Computed values

Compound & Space group & Case & Method & Result & experimental value \\
\hline
BaSrHf2O6 & I-42m & - & SevenNet-0 (machine-learned potential) & lowest q = 0 optical phonon frequency ν$_{opt}$ (minus sign if imaginary) -27.53 cm^-1 & - \\
Ag$_{2}$In$_{2}$SeTe$_{3}$ & No. 5 & - & PET-MAD-S 1.6+D3(BJ) (machine-learned potential) & lowest q = 0 optical phonon frequency ν$_{opt}$ (minus sign if imaginary) 23.88 cm^-1 & - \\
ordered SnS$_{0.5}$Se$_{0.5}$ & No. 156 & in the Pb$_{2}$SSe lattice & SevenNet-0 (machine-learned potential) & lowest q = 0 optical phonon frequency ν$_{opt}$ (minus sign if imaginary) 26.05 cm^-1 & - \\
TiMoNi$_{3}$Al$_{3}$ intermetallic & No. 160 & - & PET-OMat-S (machine-learned potential) & lowest q = 0 optical phonon frequency ν$_{opt}$ (minus sign if imaginary) 85.83 cm^-1 & - \\
half-Heusler YNiBi & - & +3% biaxial strain in (001), no Poisson relaxation & revPBE & lowest q = 0 optical phonon frequency ν$_{opt}$ (minus sign if imaginary) 128.9 cm^-1 & - \\
ScHf$_{2}$V intermetallic & No. 25 & - & PET-OMat-S (machine-learned potential) & lowest q = 0 optical phonon frequency ν$_{opt}$ (minus sign if imaginary) 55.78 cm^-1 & - \\
Nb$_{2}$CN & No. 25 & +2% (100) biaxial strain & SevenNet-l3i5 (machine-learned potential) & lowest q = 0 optical phonon frequency ν$_{opt}$ (minus sign if imaginary) 139.6 cm^-1 & - \\
Y4P2Te3 & P-6m2 & - & MACE-MPA-0 (machine-learned potential) & lowest q = 0 optical phonon frequency ν$_{opt}$ (minus sign if imaginary) -67.25 cm^-1 & - \\
cristobalite-type boron orthophosphate & - & +2.25% (001) biaxial strain & r2SCAN & lowest q = 0 optical phonon frequency ν$_{opt}$ (minus sign if imaginary) 223.6 cm^-1 & - \\
WO3 & Pm-3m & -0.5% biaxial strain in the (001) plane & r2SCAN & lowest q = 0 optical phonon frequency ν$_{opt}$ (minus sign if imaginary) -288.0 cm^-1 & - \\
Sn$_{2}$HfTiO$_{6}$ (tin hafnium titanium oxide) & No. 107 & in the Ge$_{2}$HfTiO$_{6}$ lattice & PBEsol & lowest q = 0 optical phonon frequency ν$_{opt}$ (minus sign if imaginary) -76.19 cm^-1 & - \\
NbAlN2 & P-3m1 & +2.4% biaxial strain in the (0001) plane & r2SCAN & lowest q = 0 optical phonon frequency ν$_{opt}$ (minus sign if imaginary) 191.1 cm^-1 & - \\
Cd2HgSeTe2 & I-4m2 & - & PET-OMAD-S (machine-learned potential) & lowest q = 0 optical phonon frequency ν$_{opt}$ (minus sign if imaginary) 21.08 cm^-1 & - \\
TiV$_{2}$RuO$_{6}$ (titanium vanadium ruthenium oxide) & No. 146 & - & MACE-MPA-0 (machine-learned potential) & lowest q = 0 optical phonon frequency ν$_{opt}$ (minus sign if imaginary) 160.8 cm^-1 & - \\
ordered Sc$_{0.75}$Al$_{0.25}$N & No. 139 & +0.5% (001) biaxial strain & PBEsol & lowest q = 0 optical phonon frequency ν$_{opt}$ (minus sign if imaginary) 33.68 cm^-1 & - \\
MnFePtNi intermetallic & No. 65 & - & MACE-MPA-0 (machine-learned potential) & lowest q = 0 optical phonon frequency ν$_{opt}$ (minus sign if imaginary) 77.29 cm^-1 & - \\
ordered Sc$_{0.5}$In$_{0.5}$N & No. 187 & - & PBEsol & lowest q = 0 optical phonon frequency ν$_{opt}$ (minus sign if imaginary) 164.9 cm^-1 & - \\
Sr$_{2}$HfPbO$_{6}$ (strontium hafnium lead oxide) & No. 25 & - & MACE-MPA-0 (machine-learned potential) & lowest q = 0 optical phonon frequency ν$_{opt}$ (minus sign if imaginary) -46.30 cm^-1 & - \\
SnMoSe2Te2 & P-6m2 & - & PBE+D3(BJ) & lowest q = 0 optical phonon frequency ν$_{opt}$ (minus sign if imaginary) 15.63 cm^-1 & - \\
BaMgPCl & No. 129 & - & MACE-MPA-0 (machine-learned potential) & lowest q = 0 optical phonon frequency ν$_{opt}$ (minus sign if imaginary) 45.63 cm^-1 & - \\
defect chalcopyrite mercury gallium sulfide & - & - & PBE & lowest q = 0 optical phonon frequency ν$_{opt}$ (minus sign if imaginary) 52.23 cm^-1; ε$_{∞}$ (isotropic average) 6.681; orientationally averaged refractive index in the long-wavelength limit 2.585 & refractive index = 2.71 (at 514.5 nm, along c, 298 K) \\
WSiC$_{2}$ & No. 160 & - & PET-OMAD-S (machine-learned potential) & lowest q = 0 optical phonon frequency ν$_{opt}$ (minus sign if imaginary) 134.9 cm^-1 & - \\
MoP & P-6m2 & - & CHGNet 0.3.0 (machine-learned potential) & lowest q = 0 optical phonon frequency ν$_{opt}$ (minus sign if imaginary) 256.2 cm^-1 & - \\
Cs$_{2}$S$_{3}$ (dicesium trisulfide) & No. 36 & - & PBE & lowest q = 0 optical phonon frequency ν$_{opt}$ (minus sign if imaginary) 28.26 cm^-1 & - \\